An O atom (bonded to C, and to Hf of the surface; one of 2 alike) of intact adsorbed Mo(CO)6 on monoclinic HfO₂ with a fluorinated (001) face carrying bridging fluorine at an areal density of 7.6 nm⁻² (coverage 0.95 per nm²) was studied in r²SCAN on r²SCAN+rVV10 geometries (remark: one of several forms of this termination; the surface is metastable, as it has a lower form), where its Bader atomic charge q(O) in the electronic ground state equals -1.18 e, its Q_Bader of O (final state, incl. core-hole charge) equals -0.72 e, its adsorbate Bader electron gain in the core-hole state (overstates charge transfer) equals 0.08 and its CLS_max − CLS_min for O 1s over like atoms (initial state) equals 0.10 eV.